{"compound": "TiSiO4", "space_group": "Cmmm", "system": "-1.5% biaxial strain in the (010) plane", "method": "DFT-PBE", "calculated smallest direct gap [eV]": 1.113}
{"compound": "CdBrI", "space_group": "No. 115", "method": "r2SCAN+rVV10", "calculated smallest direct gap [eV]": 2.280}